{"formula": "Fe4PtPd2Ni3", "sg": "P4mm", "case": "(110) surface, 5.5 Å film", "xc": "r2SCAN meta-GGA", "DOS within ~0.2 eV of E_F [states/eV per atom]": 0.715, "spin polarization ratio near the Fermi energy [%]": -50.30, "maximum local spin moment [μ_B]": 3.370}
{"formula": "Fe4CoAl", "case": "(110)-oriented slab, about 8 Å thick, with Sn for the outermost Al", "xc": "HSE06 hybrid DFT", "remark": "doubtful: the cells may be in different spin or electronic states, so their differences needn't come from the stated change", "DOS within ~0.2 eV of E_F [states/eV per atom]": 0.336, "spin polarization ratio near the Fermi energy [%]": -9.63}
{"formula": "Nb5Te4", "sg": "I4/m", "case": "(110) slab, 21.8 Å film", "xc": "HSEsol", "DOS within ~0.2 eV of E_F [states/eV per atom]": 0.423}
{"formula": "GeSiC", "sg": "Cm", "xc": "optB88-vdW", "DOS within ~0.2 eV of E_F [states/eV per atom]": 0.094}
{"formula": "Nb2CrRu", "sg": "P4/mmm", "case": "(110) slab, 8.7 Å film", "xc": "mBEEF", "remark": "doubtful: the cells may be in different spin or electronic states, so their differences needn't come from the stated change", "DOS within ~0.2 eV of E_F [states/eV per atom]": 0.959}
{"formula": "Mg3Pd3Ga2", "sg": "Cmcm", "case": "(110) slab, 7.7 Å film", "xc": "DFT (PBEsol)", "DOS within ~0.2 eV of E_F [states/eV per atom]": 0.419}
{"formula": "Sn5Se5S", "sg": "C2/m", "case": "(100) slab, 6.1 Å film", "xc": "HSE06 hybrid DFT", "DOS within ~0.2 eV of E_F [states/eV per atom]": 0.269}
{"formula": "Ni2SeTe2", "sg": "P-1", "case": "(001) slab, 9.9 Å film", "xc": "r2SCAN meta-GGA", "DOS within ~0.2 eV of E_F [states/eV per atom]": 0.613}
{"formula": "MgLa2P2", "case": "(100)-oriented slab, about 12 Å thick (on the ordered crystal's own axes)", "xc": "PBEsol+SOC", "DOS within ~0.2 eV of E_F [states/eV per atom]": 0.459}
{"formula": "SrCu2As2", "sg": "P4/nmm", "case": "(100) slab, 6.4 Å film", "xc": "r2SCAN+SOC", "DOS within ~0.2 eV of E_F [states/eV per atom]": 0.447}
{"formula": "NbW3Mo2", "sg": "Imma", "case": "(110) surface, 8.1 Å film", "xc": "r2SCAN+SOC", "DOS within ~0.2 eV of E_F [states/eV per atom]": 0.711}
{"formula": "Pt4Cu", "sg": "I4/m", "case": "(110) slab, 8.6 Å film", "xc": "DFT-LDA", "DOS within ~0.2 eV of E_F [states/eV per atom]": 1.538}